Computed values

| crystal | space group | theory | remark | formation energy [eV atom⁻¹] |
|---|---|---|---|---|
| Ta2WTiC4 | Cmmm | MACE-MPA-0 (machine-learned potential) | - | -0.55 |
| Ga2InB2P5 | Cm | DFT-LDA | - | -0.19 |
| Li3Zn | P-6m2 | MACE-MPA-0 (machine-learned potential) | - | -0.05 |
| V3Mo3Al2C4 | P-3m1 | DFT (PBEsol) | - | -0.34 |
| TaW2N3 | Cm | r2SCAN+D3(BJ) | - | -0.61 |
| BaCaBiTaO6 | Cm | DFT (PBEsol) | - | -2.59 |
| MnCdZnO3 | P-3m1 | DFT (PBEsol) | not the ground state | -1.18 |
| ZnVF6 | R-3m | DFT (PBEsol) | - | -2.31 |
| Ge3Si11 | R3m | AM05 | doubtful: it includes the strain energy of another functional's geometry | 0.02 |
| PtCu2Al | P4/mmm | r2SCAN meta-GGA | - | -0.51 |
| Sn5SiN8 | Pm | DFT-LDA | doubtful: it includes the strain energy of another functional's geometry | -0.14 |
| HfTaPt10 | C2/m | MACE-MPA-0 (machine-learned potential) | - | -0.66 |
| Ti8CN | Fm-3m | TPSS | doubtful: it includes the strain energy of another functional's geometry | -0.54 |
| K2ThSnSe3S | Pm | r2SCAN meta-GGA | - | -1.53 |
| LiTi2C | R3m | HSE06 hybrid DFT | - | -0.44 |
| Rb3LaCl6 | R-3 | HSE06 hybrid DFT | - | -2.32 |